Crystal; Case; Method; Remark; Hafnium-177 hyperfine interaction tensor eigenvalue closest to zero [MHz]; ¹⁷⁷Hf principal hyperfine coupling constant (middle by magnitude) [MHz]; ¹⁷⁷Hf principal hyperfine coupling constant (largest in magnitude) [MHz]
m-HfO2; complex of an In atom occupying a Hf lattice site and an Al atom occupying a Hf lattice site, charge -1, spin 1/2, about C1 symmetry, nucleus: Hf with 7 O at 2.04 to 2.25 Å, 6.69 Å from the atom with the most spin; HSE06 hybrid DFT; "this charge is never the stable one; the isotropic part lacks core polarization"; 1.09; 1.11; 1.66